Calculated properties

a bilayer of WSiGeN4 (N-Ge-N-W-N-Si-N from the bottom) on WSiGeN4 (N-Si-N-W-N-Ge-N from the bottom) in AbBcBbA CbBaBbC stacking, sites lettered from the bottom, anions in capitals / LDA (remark: not checked against measurements) / energy relative to AbBcBbA BaAcAaB stacking: 37.25 meV per unit cell / interlayer spacing between the facing atomic planes: 3.013 Å / interlayer shear mode of rigid layers: 7.4 cm-1 / interlayer breathing mode of rigid layers: 19.3 cm-1
decomposition of surface-bound MoOCl3 to surface-bound MoOCl2 and Cl on Mo(110) with 14.3 coadsorbed Al atoms per nm², 1.12 nm² cell / harmonic transition-state theory on r2SCAN+rVV10//rev-vdW-DF2 (remark: the same calculation in rev-vdW-DF2 missed its lab check on clean surfaces' barriers; may be too fast, as any rise to the separated fragments isn't counted) / log10 of the reaction probability per collision from the gas (300 °C): 0.0
Si3N4(0001) (β phase, OH: 6.0 nm⁻², NH: 6.0 nm⁻²), surface O atom (bonded to Si, and to W of the adsorbate; accepting 2 H bonds from N; 0.1 Å below the adsorbate-free surface's top heavy atom) beside intact adsorbed WF6, coverage 0.67 per nm² / r2SCAN ΔSCF on r2SCAN+rVV10 geometries (remark: its lab check passed, but had no case like this; the surface is metastable, as it has a lower form; a bond of the surface opens) / core-level O 1s binding energy (from the vacuum level of the adsorbate-free surface, calibrated to one measured line): 537.12 eV
HF-induced B–O bond rupture in aqueous solution for the borosilicate glass model B(OH)2-OSi(OH)3, 6 further explicit waters, etchant at 1 mol/L, an alternative to the lowest path found, associative path / PBE0-D3(BJ)/SMD//B3LYP-D4 (remark: this method missed its lab check) / Gibbs energy barrier at 25 °C (largest rise from the reactants or any minimum reached first): 43.5 kJ/mol
wurtzite GaN (P63mc), Sn on Ga's site next to a vacancy of Ga, charge +1, spin 3/2, about Cs symmetry, nucleus: Ga with 4 N at 1.93 to 1.94 Å, 1.94 Å from the atom with the most spin, mean of 2 alike / PBEsol on HSE06 geometries (remark: the ground state is unsure; the isotropic part lacks core polarization) / isotropic ⁶⁹Ga hyperfine coupling a: -29.4 MHz / axial ⁶⁹Ga hyperfine coupling b (A∥ = a + 2b): 1.29 MHz
third transition state for cleavage of the Al–O bond in the Al2O3 cluster model AlCl2(H2O)-OAl(OH)2(H2O) by HF2⁻ in aqueous solution, 3 further explicit waters, etchant at 1 mol/L, a path on which the metal first binds the new group; at this point: Al-O breaks / B3LYP-D4/C-PCM / Al-O distance (bond to the leaving group): 2.868 Å / magnitude of the imaginary frequency: 70 cm-1
MoN (Pnma), Fe on Mo's site, rich limits set by the pure elements or spontaneous vacancies, ignoring other compounds / PBEsol on r2SCAN geometries (remark: not checked against measurements; the perfect host can distort, which makes this less sure) / solution energy (Mo-rich, Fe from bulk Fe): 1.21 eV / solution energy (N-rich, Fe from bulk Fe): 0.13 eV
clean (101) surface of TiO2 (anatase, I4_1/amd), etch step F2(g) → F (on 1 O) + F (on 1 Ti) (F2 breaking its F-F bond), 1.16 nm² cell / RPBE//r2SCAN+rVV10 (remark: not checked against measurements) / adsorption energy before reaction (negative if bound): 0.12 eV / reaction energy (from the separated reactants to the product): -1.54 eV
AlH(N(CH3)2)2 adsorbed on Al/Cu-terminated θ-CuAl2(101) / optB88-vdW//rev-vdW-DF2 (remark: the same calculation in rev-vdW-DF2 missed its lab check) / adsorption energy (negative if bound): -2.41 eV / formation energy (against Al(s), CH4(g), NH3(g) and H2(g)): 0.97 eV
substitutional N on the O site near the interface of Al2O3 on Al0.25Ga0.75N(0001), 1.0 Å into the amorphous Al2O3 from interface 1, the Ga face, (0001), of Al0.25Ga0.75N against Al2O3, at a site bonded to 2 Al + 1 Ga / TASK (remark: one site in one model; includes a wider rearrangement of the stack; not converged with the cell's size; the same calculation in HSE06 missed its lab check) / effective correlation energy U (charge +1): -0.97 eV
amorphous InGaZnO_x (In/Ga/Zn molar ratio 4/1/1), In atom (bonded to 4 O; to 5 O without the defect; 3.77 Å from the defect) at an O vacancy with one H 3.2 Å away (charge -1; as H on metal; the missing O was bonded to 2 In, 1 Ga and 1 Zn; the metals nearest to the vacant site are Ga at 1.5 Å, In at 1.9 Å, In at 2.1 Å, Ga at 3.7 Å and In at 3.8 Å) / HSE06 on r2SCAN geometries (remark: such values missed their lab check, which had only other elements; a learned potential made the glass; it may ionize in a larger cell; metals trap two of the electrons, and in HSE06 such forms are almost never as stable as charge +1; includes a lasting rearrangement of the glass) / quadrupole coupling C_Q of ¹¹⁵In: -453 MHz
the gas-phase dissociation MnCp(CO)(NCMe) → MnCp(CO) + MeCN, NCMe: acetonitrile / B2GP-PLYP-D3(BJ)//ωB97X-D3(BJ) (remark: not checked against measurements; a ground state's spin is unsure; spin-contaminated) / bond dissociation energy at 0 K: 0.63 eV
AsIn (F-43m, cubic), in uniaxial strain normal to (111), lateral lattice held / r2SCAN / volume change (at 1.2% tensile strain): 1.2 % / volume change (at 3% tensile strain): 3.0 % / volume change (at 6% tensile strain): 6.0 % / volume change (at 9% tensile strain): 9.0 % / volume change (at 12% tensile strain): 12.0 % / volume change (at 15% tensile strain): 15.0 %
α-cristobalite SiO2(101) surface with 4.9 single silanol groups/nm², reaction O-W(NtBu)2(NMe2)* + NH2 → O-W(NtBu)2(NMeCH2)* + NH3 (hydrogen abstraction by a radical; following O-H* + W(NtBu)2(NMe2)2 → O-W(NtBu)2(NMe2)* + HNMe2; the grafted W is bonded to one O of the surface), 1.63 nm² cell / r2SCAN+rVV10 / N-H distance at the transition state (a bond that the reaction forms): 1.47 Å / C-H distance at the transition state (a bond that the reaction breaks): 1.21 Å / lower bound on the transition state's imaginary frequency: 591 cm-1
amorphous indium zinc oxide with an atomic In:Zn ratio of 2:1, O atom (bonded to 3 In and 1 Zn at 1.99 to 2.23 Å), defect-free, quenched sample 6 / LAK on r2SCAN geometries (remark: such values missed their lab check; a learned potential made the glass) / quadrupole coupling C_Q of ¹⁷O: 3.44 MHz
intermediate in the formation of RhClF5 and HF from RhF6 and HCl by vapor-phase protonolysis, quartet, whose only reacting bonds are the old Rh-F and the new H-F / ωB97X-D3(BJ) / H-F distance (bond that the reaction forms): 0.99 Å / H-F Mayer bond order (bond that the reaction forms): 0.76